compound & space group & case & method & Ta displacement from the ideal lattice site [Å] \\
\hline
zinc-blende InAs & F-43m & Ta on In's site, charge +2 & r2SCAN & 0.00 \\